Calculated properties

| Compound | System | Method | Remark | Defect charge stable across the Ge bandgap [e] |
|---|---|---|---|---|
| near-interface O vacancy in GeO2/Ge(111) | 4.7 Å into the amorphous GeO2 from interface 1, at a site bonded to 2 Ge | HSE06 | one site in one model; shallow levels aren't counted | 0.00 |